- IrIn3 [P42/mnm]: r2SCAN+SOC density of states within about 0.4 eV of the Fermi level 0.302 states/eV per atom
- Hf₂Ir [No. 140], substitutional Ag on the Ir site, 25% Ag doping: WC density of states within about 0.4 eV of the Fermi level 1.106 states/eV per atom
- Nb3S4 [P63/m]: LDA density of states within about 0.4 eV of the Fermi level 0.446 states/eV per atom
- AlB₂N₂P [No. 156], substitutional C on the P site (3-fold site), 25% C doping: rVV10 density of states within about 0.4 eV of the Fermi level 0.084 states/eV per atom
- Sc₂TiB₆ [No. 162], substitutional Zr on the Sc site, site fraction 1/12: r2SCAN+SOC density of states within about 0.4 eV of the Fermi level 0.247 states/eV per atom
- Ge₂Si₃C₃ [No. 6], neutral Si antisite on the Ge site (site 2 of 2), 32-site supercell: GFN1-xTB (tight binding) (remark: doubtful: it relaxed to a cell whose proportions differ from the given one's by over 8%) density of states within about 0.4 eV of the Fermi level 0.065 states/eV per atom
- YIrGe [Pnma], neutral Ge vacancy, 24-atom cell: r²SCAN density of states within about 0.4 eV of the Fermi level 0.466 states/eV per atom
- BaHf₄S₈ [No. 166], neutral Ar in an interstitial position, 26-site supercell: r²SCAN density of states within about 0.4 eV of the Fermi level 0.321 states/eV per atom
- MgCu₉In₂ [No. 12]: BEEF-vdW density of states within about 0.4 eV of the Fermi level 0.365 states/eV per atom
- Y₄Pd₃Ge [No. 25], neutral Y vacancy (next to 4 Ge and 3 Pd), 32-site supercell: HSE06 density of states within about 0.4 eV of the Fermi level 0.537 states/eV per atom
- Au₅AgGa₂ [No. 140], substitutional Cu on the Ag site, site fraction 1/4: HSE06 density of states within about 0.4 eV of the Fermi level 0.196 states/eV per atom
- Y₄RhNi₃ [No. 25], substitutional Pt on the Ni site (site 1 of 3), site fraction 1/12: PBEsol density of states within about 0.4 eV of the Fermi level 0.706 states/eV per atom
- Ca₂Pt₃PdGe₄ [No. 115], neutral Pd antisite on the Pt site (4-fold site), 30-site supercell: r2SCAN-L density of states within about 0.4 eV of the Fermi level 0.459 states/eV per atom
- PdNiGe [P21/m]: HSE06 density of states within about 0.4 eV of the Fermi level 0.150 states/eV per atom
- TiNbAlC [No. 164]: r²SCAN density of states within about 0.4 eV of the Fermi level 0.324 states/eV per atom
- PtPd12Bi3 [P4/mmm], neutral Pd vacancy (site 3 of 5), 32-atom cell: optB88-vdW density of states within about 0.4 eV of the Fermi level 0.751 states/eV per atom